DFT results

Compound & System & Functional & Remark & Thermochemical reaction threshold ΔE(0 K) [eV] \\
\hline
gas-phase dissociative electron attachment e⁻ + BMe2Cl → BMeCl + CH3⁻ & - & r2SCAN-D4//ωB97X-D3(BJ) & not checked against measurements & 4.26 \\
dissociative attachment (e + LiBr → Li⁻ + Br, gas phase) & - & CCSD(T)//ωB97X-D3(BJ) & not checked against measurements & 3.58 \\
the gas-phase dissociative electron attachment e⁻ + Sn(SH)2 → Sn(SH)⁻ + SH & - & ωB97M-V//ωB97X-D3(BJ) & not checked against measurements & 1.96 \\
gas-phase dissociative ionization e⁻ + PH(NHMe)2 → PH(NHMe) + NHMe⁺ (rearranged) + 2 e⁻ & - & r2SCAN-D4//ωB97X-D3(BJ) & not checked against measurements & 9.02 \\
the gas-phase dissociative electron attachment e⁻ + InMe(NHMe) → InMe + NHMe⁻ & - & PBE0-D3(BJ)//ωB97X-D3(BJ) & not checked against measurements & 1.01 \\
gas-phase dissociative electron attachment e⁻ + SbMe3 → SbMe2 + CH3⁻ & - & r2SCAN-D4//ωB97X-D3(BJ) & not checked against measurements & 2.42 \\
gas-phase dissociative ionization e⁻ + RuCp(SiH3)(CO) → Ru(SiH3)(CO) + Cp⁺ + 2 e⁻ & - & r2SCAN-D4//ωB97X-D3(BJ) & not checked against measurements & 12.32 \\
gas-phase dissociative electron attachment e⁻ + n-C3F7OCH3 → CF3CF2CF2OCH2 + H⁻ & parent molecule: heptafluoropropyl methyl ether & B2GP-PLYP-D3(BJ)//ωB97X-D3(BJ) & not checked against measurements & 3.70 \\
the gas-phase dissociative electron attachment e⁻ + ScH(NHMe)2 → Sc(NHMe)2⁻ + H & - & B2GP-PLYP-D3(BJ)//ωB97X-D3(BJ) & not checked against measurements & 2.48 \\
the gas-phase dissociative electron attachment e⁻ + C2H5F → CH2FCH2⁻ (as loosely held pieces) + H & parent molecule: fluoroethane & ωB97M-V//ωB97X-D3(BJ) & not checked against measurements & 2.55 \\
gas-phase DI channel e⁻ + SeF3 → 2e⁻ + SeF2⁺ + F & - & ωB97M-V//ωB97X-D3(BJ) & not checked against measurements & 12.49 \\
gas-phase dissociative electron attachment e⁻ + Ge(allyl)2 → Ge(allyl) + allyl⁻ & - & ωB97M-V//ωB97X-D3(BJ) & not checked against measurements & 1.55 \\
ionizing collision of an electron with a free SiH2(NSi2H6) molecule producing SiH(NSi2H6) + H⁺ + 2e & - & B2GP-PLYP-D3(BJ)//ωB97X-D3(BJ) & not checked against measurements & 15.89 \\
the gas-phase ion-pair formation e⁻ + WOCl4(OMe2) → WCl4(OMe2)⁺ + O⁻ + e⁻ & - & r2SCAN-D4//ωB97X-D3(BJ) & not checked against measurements & 12.02 \\
gas-phase dissociative ionization e⁻ + InMeI → InMe⁺ + I + 2 e⁻ & - & PBE0-D3(BJ)//ωB97X-D3(BJ) & not checked against measurements & 9.08 \\
gas-phase dissociative electron attachment e⁻ + SiF3(NMe2) → SiF2(NMe2)⁻ + F & - & PBE0-D3(BJ)//ωB97X-D3(BJ) & not checked against measurements & 5.06 \\
gas-phase DI channel e⁻ + AlFI → 2e⁻ + AlI⁺ + F & - & PBE0-D3(BJ)//ωB97X-D3(BJ) & not checked against measurements & 13.30 \\
the gas-phase dissociative electron attachment e⁻ + Fe(OH) → Fe⁻ + OH & - & CCSD(T)//ωB97X-D3(BJ) & not checked against measurements; a ground state's spin is unsure & 3.54 \\
gas-phase dissociative ionization e⁻ + MoOCl(OMe) → MoO(OMe) + Cl⁺ + 2 e⁻ & - & r2SCAN-D4//ωB97X-D3(BJ) & not checked against measurements & 17.38 \\
the gas-phase dissociative electron attachment e⁻ + ZrF(OH) → ZrF + OH⁻ & - & B2GP-PLYP-D3(BJ)//ωB97X-D3(BJ) & not checked against measurements; a ground state's spin is unsure; spin-contaminated & 3.80 \\
gas-phase dissociative electron attachment e⁻ + Zr(NH2)2(NMe2)2 → Zr(NH2)2(NMe2)⁻ + NMe2 & - & PBE0-D3(BJ)//ωB97X-D3(BJ) & not checked against measurements & 3.53 \\
fragmentation of an isolated TaF(NH2) molecule into TaF⁻ and NH2 upon electron attachment & - & PBE0-D3(BJ)//ωB97X-D3(BJ) & not checked against measurements; a ground state's spin is unsure & 3.85 \\
the gas-phase ion-pair formation e⁻ + OSiMe3 → Si(O)Me2⁺ + CH3⁻ + e⁻ & parent molecule: trimethylsiloxyl radical & CCSD(T)//ωB97X-D3(BJ) & not checked against measurements & 10.52 \\
the gas-phase dissociative ionization e⁻ + ZrEt → Zr + C2H5⁺ + 2 e⁻ & - & ωB97M-V//ωB97X-D3(BJ) & not checked against measurements; a ground state's spin is unsure; an atom's spin-orbit lowering may be too small & 10.33 \\